| Compound | Method | Remark | Result |
|---|---|---|---|
| a-SnO₂-Ga₂O₃-ZnO (29 mol% Ga₂O₃ and 10.3 mol% ZnO, balance SnO₂) | r2SCAN+rVV10 | a learned potential made the glass | high-frequency dielectric constant 4.01; ε_s 13.9 |
| amorphous Hf54Nb24Zr22 oxide | r2SCAN+rVV10 | a learned potential made the glass | mean Born effective charge of hafnium 5.16 e; mean Born effective charge of niobium 5.92 e; mean Born effective charge of oxygen -2.52 e; mean Born effective charge of zirconium 5.26 e |
| amorphous Ge37Sb24S39 | r2SCAN+rVV10 | a learned potential made the glass; this method failed its lab check; its conductivities tend to be low | Allen-Feldman thermal conductivity at 100 K 0.168 W/mK; Allen-Feldman thermal conductivity at 150 K 0.182 W/mK; Allen-Feldman thermal conductivity at 200 K 0.188 W/mK; Allen-Feldman thermal conductivity at 250 K 0.192 W/mK; Allen-Feldman thermal conductivity at 400 K 0.196 W/mK; Allen-Feldman thermal conductivity at 500 K 0.197 W/mK |
| a-ZnO-In₂O₃-SiO₂ (20.3 mol% SiO₂ and 13 mol% In₂O₃, balance ZnO) | r2SCAN+rVV10 | a learned potential made the glass | dens. 5.307 g/cm3; E-modulus 95.046 GPa; average coordination number of the cations 4.527; mean nearest-neighbour bond distance 1.982 Å; ΔE_f -1.940 eV atom⁻¹ |